Simulation summary

* LiCeCd6 (space group P4/mmm): r2SCAN ρ × λ (worst axis) 23.5 ×10⁻¹⁶ Ω m²
* Ho2NiAs2 (space group P63/mmc): r2SCAN ρ × λ (worst axis) 65.6 ×10⁻¹⁶ Ω m²
* AgIr2Sc4 (space group R-3m): r2SCAN ρ × λ (worst axis) 14.7 ×10⁻¹⁶ Ω m²
* Pd6Fe2Mn (space group C2/m): r2SCAN ρ × λ (worst axis) 16.5 ×10⁻¹⁶ Ω m², transport spin polarization P_t 71 %
* YScRh (space group P21/m): r2SCAN ρ × λ (worst axis) 22.0 ×10⁻¹⁶ Ω m²
* Au2YSi2 (space group I4/mmm): r2SCAN ρ × λ (worst axis) 18.3 ×10⁻¹⁶ Ω m²
* Cu4Pt7Pd (space group P-3m1): r2SCAN ρ × λ (worst axis) 13.5 ×10⁻¹⁶ Ω m², transport spin polarization P_t 0.0 %
* LaCaBa2 (space group P4mm): r2SCAN ρ × λ (worst axis) 115 ×10⁻¹⁶ Ω m², transport spin polarization P_t 16 %